DFT results

compound	case	theory	remark	homogeneous-switching coercive field from the path's steepest slope, forward [MV/cm]	intrinsic coercive field for backward switching, from the steepest slope of the energy path [MV/cm]
polar orthorhombic (Pca21) HfO2 with Y on 6.25% of the cation sites and compensating vacancies on 1.56% of the O sites	(001) film at -2% biaxial strain, one quasi-random Hf30Y2O63 cell, uniform polarization reversal through the tetragonal structure	DFT-LDA	the same calculation in r2SCAN+rVV10 missed its lab check; real films switch at far lower fields	13.5	10.2
thulium-doped HfO₂ in the polar Pca2_1 phase, Tm on 6.25% of cation sites with compensating V_O on 1.56% of O sites	unstressed, a single quasi-random Hf₃₀Tm₂O₆₃ supercell, uniform P reversal in which polar and spacer layers trade places	r2SCAN+rVV10	this method missed its lab check; another path to the same state is lower; real films switch at far lower fields	17.5	15.3
AlN (wurtzite), Zn content 16.7% and Hf content 16.7% of cation sites	biaxially strained (+3%) (0001) film, single Al₃₂Zn₈Hf₈N₄₈ SQS, coherent polarization reversal through the layered hexagonal phase	r2SCAN+rVV10	this method missed its lab check; real films switch at far lower fields	16.3	15.7
Al,Ta-codoped polar orthorhombic HfO₂ (Pca2₁) with 6.25% Al and 6.25% Ta on the cation sites	(001)-oriented film at 0% epitaxial strain, biaxial, one Hf₂₈Al₂Ta₂O₆₄ special quasirandom structure, uniform switching in which polar layers become spacers and vice versa	GGA-PBEsol	the same calculation in r2SCAN+rVV10 missed its lab check; real films switch at far lower fields	22.7	22.4